t-phase (P42/nmc) HfO2(100) capacitor with shorted top and bottom Rh(110) electrodes, single-domain abrupt model, 8 cation planes, clamped to the polar phase's lattice, pseudocubic indices, fourfold axis in-plane along the polar phase's long axis, fcc Rh strained to the film | RPBE on r2SCAN+rVV10 geometries (remark: not checked against measurements) | energy difference ΔE with respect to the equivalent polar-film capacitor: 40 meV per formula unit | energy relative to the polar capacitor attributable to the two interfaces plus the field: -0.43 J/m^2